Computed values

| formula | case | functional | remark | result |
|---|---|---|---|---|
| bare InP(110) surface | surface In atom (bonded to 3 P, and to Cl of the adsorbate; 0.3 Å below the adsorbate-free surface's top heavy atom) beside the adsorbed product of the step HfCl4 → HfCl3* + Cl*, adsorbed at an areal density of 0.68/nm² | PBEsol ΔSCF on r2SCAN+rVV10 geometries | its lab check passed, but had no case like this; the product may have lower forms | core-level In 3d5/2 binding-energy shift (relative to the substrate's own line) 0.06 eV |
| amorphous InGaZnO4 with 6.9 OH per nm² | surface In atom (bonded to 5 O, and to O of the adsorbate; 1.2 Å below the adsorbate-free surface's top heavy atom) beside the adsorbed product of the step O-ZrCl3* + H2O → O-ZrCl2(OH)* + HCl (earlier: ZrCl4 binds at O-H and loses Cl as HCl), coverage 0.86 per nm² | PBEsol ΔSCF on r2SCAN+rVV10 geometries | its lab check passed, but had no case like this; one small patch, and a learned potential made the glass; the surface is metastable, as it has a lower form; the product may have lower forms | core-level In 3d5/2 binding-energy shift (relative to the substrate's own line) 0.21 eV |
| bare (0001) β-Si3N4 | In atom (bonded to 2 C, and to N of the surface) of intact adsorbed InMe3, adsorbed at an areal density of 0.67/nm² | r2SCAN ΔSCF on r2SCAN+rVV10 geometries | not checked against measurements; the surface is metastable, as it has a lower form; partly dissociated, with a bond stretched by over 18%; at best metastable, as a reacted form is lower | core-level In 3d5/2 binding-energy shift (relative to In bonded to 3 C in gaseous InMe3) 0.41 eV; initial-state part of the In 3d5/2 shift (relative to In bonded to 3 C in gaseous InMe3) 1.67 eV; final-state (screening) part of the In 3d5/2 shift (relative to In bonded to 3 C in gaseous InMe3) -1.26 eV |
| OH-terminated amorphous SiO2 (4.1 OH nm⁻²) | In atom (bonded to 3 O of the surface) of the adsorbed product of the step O-H* + (O)2InMe* → (O)3In* + CH4 (earlier: InMe3 binds at O-H and loses Me as CH4, then the grafted group loses Me as CH4 to another O-H), adsorbed at an areal density of 0.69/nm² | PBEsol ΔSCF on r2SCAN+rVV10 geometries | not checked against measurements; one small patch, and a learned potential made the glass; the surface is metastable, as it has a lower form; the product may have lower forms | core-level In 3d5/2 binding-energy shift (relative to In bonded to 3 C in gaseous InMe3) 1.63 eV |
| fluorinated bixbyite In2O3(111) with a surface F density of 10.1 × 10¹⁴ cm⁻² | surface In atom (bonded to 4 F and 3 O; 2.1 Å below the surface's top heavy atom) | PBEsol ΔSCF on r2SCAN+rVV10 geometries | its lab check passed, but had no case like this; one of several forms of this termination | core-level In 3d5/2 binding-energy shift (relative to the substrate's own line) 0.91 eV |
| bare m-HfO2(-111) surface | In atom (bonded to 3 C, and to O of the surface) of intact adsorbed InMe3, adsorbed at an areal density of 0.76/nm² | r2SCAN ΔSCF on r2SCAN+rVV10 geometries | not checked against measurements | core-level In 3d5/2 binding-energy shift (relative to In bonded to 3 C in gaseous InMe3) -1.39 eV; initial-state part of the In 3d5/2 shift (relative to In bonded to 3 C in gaseous InMe3) -0.14 eV; final-state (screening) part of the In 3d5/2 shift (relative to In bonded to 3 C in gaseous InMe3) -1.25 eV |
| clean Si(100)-p(2×2) with buckled dimers | In atom (bonded to Cl, and to 2 Si of the surface) of intact adsorbed InCl3, adsorbed at an areal density of 0.85/nm² | HSE06 ΔSCF on r2SCAN+rVV10 geometries | not checked against measurements; partly dissociated, with a bond stretched by over 18%; at best metastable, as a reacted form is lower | core-level In 3d5/2 binding-energy shift (relative to In bonded to 3 Cl in gaseous InCl3) -3.79 eV |
| clean Cu(111) surface | In atom (in CH3In; bonded to C, and to 3 Cu of the surface) of reacted InMe3 (split into CH3In (on Cu) and 2 × CH3 (on Cu)), adsorbed at an areal density of 1.14/nm² | RPBE ΔSCF on r2SCAN+rVV10 geometries | not checked against measurements; other products may be lower | core-level In 3d5/2 binding-energy shift (relative to In bonded to 3 C in gaseous InMe3, after adding the adsorbate-free surface's work function) -1.67 eV |